Calculated properties

crystal	symmetry	method	harmonic mean of the directional hole effective masses [m0]
Ca$_2$GeO$_4$	Ama2, #40	r2SCAN	1.206